compound, case, functional, remark, electronic contribution to the reaction energy [eV], Gibbs free energy change at 200 °C for gaseous reactants and products each at 1 bar [eV], Gibbs free energy change at 300 °C for gaseous reactants and products each at 1 bar [eV], Gibbs free energy change at 400 °C for gaseous reactants and products each at 1 bar [eV]
the reaction Ru(acac)2(CO)2(g) → Ru(s) + 3 C2H4(g) + 6 CO(g) + H2(g), acac: acetylacetonate, r2SCAN+rVV10//rev-vdW-DF2, "this method missed its lab check, putting depositions too far uphill", 10.07, 2.60, 1.22, -0.14
reaction Ir(CH2CHCH2)3(g) → Ir(s) + CH2CCH2(g) + 3 C2H2(g) + 5/2 H2(g), -, rev-vdW-DF2, "this method missed its lab check, putting depositions too far uphill", 7.46, 2.66, 1.83, 0.99
the reaction 2 Ni(iPr-dad)2(g) + 3 Al(C2H5)3(g) → Ni2Al3(s) + 8 CH3CCH(g) + 9 C2H4(g) + 8 HCN(g) + 33/2 H2(g), "iPr-dad: 1,4-diisopropyl-1,4-diazabutadiene", r2SCAN+rVV10//rev-vdW-DF2, "this method missed its lab check, putting depositions too far uphill", 41.15, 10.28, 4.94, -0.40
reaction Co(iPr-amd)2(g) + 24 N2O(g) → Co(s) + 12 CO2(g) + 4 HCN(g) + 15 H2(g) + 24 N2(g), "iPr-amd: N,N'-diisopropylacetamidinate", optB88-vdW//rev-vdW-DF2, "this method missed its lab check, putting depositions too far uphill", -45.97, -70.32, -74.48, -78.72
gas–solid reaction 5 Ti[N(CH3)2]4(g) + 6 SiH3Cl(g) ⟶ Ti5Si3(s) + 3 SiH2Cl2(g) + 20 CH3NCH2(g) + 16 H2(g), -, RPBE//rev-vdW-DF2, "this method missed its lab check, putting depositions too far uphill", 21.51, -0.20, -3.99, -7.81
overall reaction 5 MoOCl4(g) + 3 SiCl4(g) + 21 H2(g) ⟶ Mo5Si3(s) + 32 HCl(g) + 5 H2O(g), -, RPBE//rev-vdW-DF2, "this method missed its lab check, putting depositions too far uphill", 8.57, 2.98, 1.62, 0.30
reaction Rh(C2H4)2(acac)(g) + 3/14 CH3OH(g) → Rh(s) + 5/7 Hacac(g) + 17/7 C2H4(g) + 3/14 HCHO(g) + 4/7 CO(g), "Hacac: acetylacetone (enol), acac: acetylacetonate", optB88-vdW//rev-vdW-DF2, "this method missed its lab check, putting depositions too far uphill", 1.26, -1.02, -1.45, -1.87
the reaction WO2Cl2(g) + 3 HCOOH(g) → W(s) + 3 CO2(g) + 2 HCl(g) + 2 H2O(g), -, RPBE//rev-vdW-DF2, "this method missed its lab check, putting depositions too far uphill", 0.64, -1.28, -1.64, -2.00
the reaction 1/2 [ScCl3]2(g) + 5/2 SiH2I2(g) → ScSi(s) + 3/2 SiCl2(g) + 5/2 H2(g) + 5 I(g), -, r2SCAN+rVV10//rev-vdW-DF2, "this method missed its lab check, putting depositions too far uphill", 12.73, 9.58, 8.95, 8.32
reaction 1/2 [Cu(iPr-amd)]2(g) + 7/6 AlCl3(g) → Cu(s) + 7/6 AlCl(g) + CH3CH(CH3)NCHCH3(g) + 2/3 CH2CCH2(g) + HCN(g) + 7/3 HCl(g), "iPr-amd: N,N'-diisopropylacetamidinate", optB88-vdW//rev-vdW-DF2, "this method missed its lab check, putting depositions too far uphill", 7.51, 3.57, 2.85, 2.14
the reaction Ni(Me-amd)2(g) + 4 (CH3)2NNH2(g) → Ni(s) + 2 C2H2(g) + 12 HCN(g) + 17 H2(g), "Me-amd: N,N'-dimethylacetamidinate", rev-vdW-DF2, "this method missed its lab check, putting depositions too far uphill", 23.53, 1.67, -1.93, -5.57
the reaction Zr(CH3)2Cp2(g) + 4 SiH3Cl(g) → ZrSi2(s) + CpH(g) + 2 SiCl2(g) + 7/2 C2H4(g) + 4 H2(g), -, r2SCAN+rVV10//rev-vdW-DF2, "this method missed its lab check, putting depositions too far uphill", 4.69, 1.07, 0.33, -0.40
reaction MoCp2Cl2(g) + 5/3 O2(g) → Mo(s) + 4/3 CpH(g) + 10/3 CO(g) + 2 HCl(g), -, RPBE//rev-vdW-DF2, "this method missed its lab check, putting depositions too far uphill", -2.70, -6.21, -6.85, -7.49
reaction Zr(CH3O)(MeCp)2(CH3)(g) + 3 Al(C2H5)3(g) → ZrAl3(s) + 2 cyclo[C(CH2)CHCHCHCH](g) + 9 C2H4(g) + CO(g) + 13/2 H2(g) + CH4(g), -, rev-vdW-DF2, "this method missed its lab check, putting depositions too far uphill", 13.24, 1.73, -0.28, -2.27
reaction Co(iPr-dad)2(g) + 8 SiH2I2(g) → CoSi2(s) + 2 CH3CCH(g) + 3 C2H4(g) + 6 SiI2(g) + 4 HCN(g) + 10 H2(g) + 4 HI(g), "iPr-dad: 1,4-diisopropyl-1,4-diazabutadiene", RPBE//rev-vdW-DF2, "this method missed its lab check, putting depositions too far uphill", 18.77, 2.69, -0.20, -3.10
the reaction Mo(C6H6)2(g) + 13 NH3(g) → MoN(s) + 12 HCN(g) + 39/2 H2(g), -, rev-vdW-DF2, "this method missed its lab check, putting depositions too far uphill", 24.03, 8.28, 5.92, 3.52
reaction Mo2N(s) + NH3(g) → 2 MoN(s) + 3/2 H2(g), -, optB88-vdW//rev-vdW-DF2, not checked against measurements, -0.39, -0.75, -0.76, -0.78
reaction ScSi(s) + SiHCl3(g) → ScCl3(s) + 2 Si(s) + 1/2 H2(g), -, r2SCAN+rVV10//rev-vdW-DF2, not checked against measurements, -3.02, -2.43, -2.31, -2.20
reaction 3/2 Mo2N(s) + MoCl5(g) → 5/2 MoCl2(s) + 3/2 MoN(s), -, r2SCAN+rVV10//rev-vdW-DF2, "this method missed its lab check, putting depositions too far uphill", -3.51, -2.18, -1.92, -1.67
HfBr4(gas) + SiCl4(gas) + 4 H2(gas) → HfSi(solid) + 4 HBr(gas) + 4 HCl(gas), -, r2SCAN+rVV10//rev-vdW-DF2, "this method missed its lab check, putting depositions too far uphill", 7.24, 5.74, 5.43, 5.14
Ni(CO)4(g)/Al(CH3)3(g) process that deposits one formula unit of solid NiAl and evolves 4 CO(g) and 3 CH3(g), -, r2SCAN+rVV10//rev-vdW-DF2, "this method missed its lab check, putting depositions too far uphill", 6.48, 2.85, 2.18, 1.53
reaction Co(iPr-dad)2(g) + AlH(CH3)2(g) → CoAl(s) + 14/3 CH3CCH(g) + 4 HCN(g) + 49/6 H2(g), "iPr-dad: 1,4-diisopropyl-1,4-diazabutadiene", r2SCAN+rVV10//rev-vdW-DF2, "this method missed its lab check, putting depositions too far uphill", 18.23, 5.68, 3.53, 1.37
the reaction TiCpCl3(g) + 7/2 SiH3N(CH3)2(g) → TiSi2(s) + 7/2 CH3NCH2(g) + 3/2 SiCl2(g) + 5/2 C2H2(g) + 7 H2(g), -, optB88-vdW//rev-vdW-DF2, "this method missed its lab check, putting depositions too far uphill", 13.26, 5.67, 4.33, 2.97
"1:2 reaction of gaseous Ni(PF3)4 and SiH2I2 yielding one formula unit of solid NiSi plus SiI4(g), 4 PF3(g) and 2 H2(g)", -, r2SCAN+rVV10//rev-vdW-DF2, "this method missed its lab check, putting depositions too far uphill", 1.55, -1.36, -1.90, -2.44